Simulation summary

r²SCAN gives PbFCl-type barium hydride chloride a calculated E_g of 3.79 eV.
PBE gives a surface with Cl–Si(O)–Si–Br dimers under +1% strain a strain plus steric repulsion energy of 0.96 eV per dimer and an IP of 5.56 eV.
r²SCAN predicts that intermetallic Fe2Co3Al5 (R-3m, rhombohedral) has a calculated E_g of 0.00 eV.
r²SCAN predicts that intermetallic Sr3NdNi4 (R-3m, rhombohedral) (remark: 4f moments left out; the magnetic order is undecided) has a magnetic moment of 0.00 Bohr magnetons per atom.
VASP (PBEsol with hybrid band edges) gives CuAlS2:Zn ([Zn] = 10^18.5 cm⁻³, growth temperature 950 °C, anion share 1, Cu share 0.75) a log₁₀(solubility/cm⁻³) of 21.06 and a supersaturation (μ − μ_sat) of -0.742 eV.
HSE06 predicts that lithium copper iodide (LiCu2I3) (Cmc2_1, orthorhombic) has a calculated E_g of 3.42 eV.
HSE06 predicts that PoO2 (polonium(IV) oxide) (Fm-3m, cubic) has a calculated E_g of 2.58 eV.
r²SCAN predicts that the intermetallic Zr5Ga4 (10-10) surface (P6_3/mcm, hexagonal) has a vacuum work function of 4.52 eV.